Calculated properties

Calculations on monoclinic hafnium oxide with sX-LDA yield a theoretical band gap of 5.23 eV. When HfO2 (P21/c) is measured, the band gap is 6.0 eV (monoclinic, approximate).